Formula, Case, Functional, "Nearest-neighbour Br–Mo distance, charge state 0 [Å]", "off-center distance of the Br dopant, charge state 0 [Å]", "Nearest-neighbour Br–Mo distance, charge state -1 [Å]", "off-center distance of the Br dopant, charge state -1 [Å]"
2H-MoSe₂, Br-on-Se substitution (BrSe), r2SCAN+rVV10, 2.61, 0.13, 2.67, 0.15